Computed values

Compound  Space group  System  Functional  Remark  Result
clean tungsten (110) surface  -  reaction WCl5 → WCl4* + Cl* at a full inhibitor layer of (dimethylamino)trimethylsilane (bound by SiMe3(NMe2) → SiC5H14N* + ½ H2; 2.0 per nm²), less one molecule per cell,, surface cell area 1.48 nm²  rev-vdW-DF2//r2SCAN+rVV10  not checked against measurements; other bonds change too  adsorbed-product state energy with respect to the isolated reactants -6.74 eV
a-Si3N4 surface bearing 4.3 NH2 groups and 4.3 NH groups per nm²  -  reaction N-H* + Ru(tmm)(CO)3 → N-Ru(CO)3(tmm·H)* (Ru(tmm)(CO)3 = tricarbonyl(trimethylenemethane)ruthenium) at a full inhibitor layer of butanoic acid (bound by nPrCOOH + NH2* → C4H7O2* + NH3; 4.3 per nm²), less one molecule per cell,, surface cell area 1.16 nm²  r2SCAN+rVV10  not checked against measurements; its edge-sharing tetrahedra may be unusually reactive; one patch of a glass that a learned potential made; the slab has a lower form  adsorbed-product state energy with respect to the isolated reactants 1.30 eV
amorphous HfO2 on amorphous InGaZnO4  -  Hf atom (bonded to 6 O at 2.02 to 2.27 Å and 1 F at 2.19 Å; bonded to the added F; 2.2 Å into the amorphous HfO2 from the interface) at an O vacancy with added 2 F (charge +2; 0.9 Å into the amorphous HfO2 from the interface) in a stack  DFT-HSE06  one small model of the interface; includes a wider rearrangement of the stack; atoms move off their sites  IAO atomic charge of hafnium in the electronic ground state 1.52 e
non-crystalline In–Ga–Zn oxide with [In]:[Ga]:[Zn] = 2:1:1  -  O atom (bonded to 2 In and 2 Zn at 1.90 to 2.21 Å), quenched sample no. 5, free of defects  DFT-r2SCAN  such values missed their lab check; a learned potential made the glass  ¹⁷O quadrupole coupling C_Q (eQV_zz/h) -1.02 MHz; EFG asymmetry parameter η 0.88
α-cristobalite SiO2(101) with 4.9 single silanols per nm²  -  F atom (bonded to B; F-B 1.37 Å; one of 2 alike) of intact adsorbed BF3, coverage 0.61 per nm²  PBEsol ΔSCF on r2SCAN+rVV10 geometries  its lab check passed, but had no case like this  F 1s XPS binding energy referred to the vacuum level of the surface before adsorption and calibrated to a single measured peak 692.27 eV
cyclo[C(CH2CH3)(SiI2)CHCHCHCH]* on Si-terminated IrSi(011) (lattice axes b < a < c)  -  -  optB88-vdW//rev-vdW-DF2  the same calculation in rev-vdW-DF2 missed its lab check  energy of formation from CH4(g), SiH4(g), HI(g) and H2(g) 2.36 eV
Ir (iridium)  Fm-3m, no. 225  fully relaxed (111)[1-10] shear deformation  DFT-r2SCAN  past the first instability in r2SCAN  strain along the plane normal under 12.2% shear 1.3 %; strain along the plane normal under 14% shear 1.7 %; strain along the plane normal under 15.8% shear 2.2 %; strain along the plane normal under 17.5% shear 2.8 %
subsurface H migration toward the (111) surface of Cu  -  subsurface (up to 2.15 Å deep) → surface, most stable site of each, for the weakest-bound H at 9.9 atoms/nm² (5/cell), others still adsorbed  RPBE on rescaled rev-vdW-DF2 geometries  not checked against measurements; the saddle leads to a state with another adatom moved  ZPE-uncorrected overall barrier 0.19 eV